Computed values

compound & symmetry & case & functional & remark & result \\
\hline
hexagonal diplatinum silicide & - & - & v2-sregTM & - & electronic density of states near the Fermi level (within about 0.4 eV) 0.210 states/eV per atom \\
Nb$_{3}$O$_{8}$V & Pm & - & PBEsol & - & electronic density of states near the Fermi level (within about 0.4 eV) 0.510 states/eV per atom; spin polarization ratio near the Fermi energy 7.07 %; largest local magnetic moment (spin contribution) 1.440 μB \\
PtTiNb2S8 & P3m1 & - & LDA & - & electronic density of states near the Fermi level (within about 0.4 eV) 0.394 states/eV per atom \\
Ag$_{2}$CuS$_{4}$Si & I$\bar{4}$ & neutral silver vacancy defect (VAg) (site 1 of 2), 32-atom cell & PBEsol & doubtful: the average over energy may be far from the value at the Fermi level itself, and can even change the other way & electronic density of states near the Fermi level (within about 0.4 eV) 0.593 states/eV per atom \\
Al$_{3}$Ca$_{2}$Rh & P6$_{3}$/mmc & - & r2SCAN & - & electronic density of states near the Fermi level (within about 0.4 eV) 0.474 states/eV per atom \\
HfSc5Rh4In6 & Amm2 & - & PBEsol & - & electronic density of states near the Fermi level (within about 0.4 eV) 0.597 states/eV per atom \\
Hf3Zr3TiN8 & R-3m & - & MS0 & doubtful & electronic density of states near the Fermi level (within about 0.4 eV) 0.192 states/eV per atom \\
Ag$_{6}$AlIn & P4/mmm & neutral aluminum vacancy defect (VAl), 32-atom cell & HSEsol & - & electronic density of states near the Fermi level (within about 0.4 eV) 0.272 states/eV per atom \\
Sb$_{2}$Sc$_{3}$Zr & P$\bar{4}$m2 & neutral zirconium-on-scandium antisite defect (ZrSc) (5-fold site), 24-atom cell & PBEsol & - & electronic density of states near the Fermi level (within about 0.4 eV) 0.857 states/eV per atom \\
Al$_{3}$Ir$_{2}$RhZr$_{3}$ & P31m & neutral carbon in an interstitial position (C$_{\mathrm{i}}$), 27-atom cell & r2SCAN+SOC & - & electronic density of states near the Fermi level (within about 0.4 eV) 0.501 states/eV per atom \\
Au3Cd5 & C2/c & - & HSE06 & - & electronic density of states near the Fermi level (within about 0.4 eV) 0.185 states/eV per atom \\
LuY$_4$P$_5$ & I4/m, no. 87 & - & r2SCAN & - & electronic density of states near the Fermi level (within about 0.4 eV) 0.084 states/eV per atom \\
W2RhCo & I4/mmm & V substituting for W, 1 in 16 & HSE06 & - & electronic density of states near the Fermi level (within about 0.4 eV) 0.410 states/eV per atom \\
Al$_{3}$Co$_{3}$NbTa & P4mm & ruthenium incorporated on the cobalt sublattice (RuCo) (next to 4 Al, 4 Co and 4 Ta), 1 in 12 & r2SCAN & - & electronic density of states near the Fermi level (within about 0.4 eV) 0.593 states/eV per atom; spin polarization ratio near the Fermi energy -5.79 %; net spin magnetic moment per cell 12.62 μB; largest local magnetic moment (spin contribution) 1.509 μB \\
B2 PdAl & Pm-3m & Hf substituting for Pd, 1 in 16 & HSE06 & - & electronic density of states near the Fermi level (within about 0.4 eV) 0.338 states/eV per atom \\
Ag$_{6}$Pt$_{7}$ & R$\bar{3}$m & - & LDA & doubtful & electronic density of states near the Fermi level (within about 0.4 eV) 0.494 states/eV per atom \\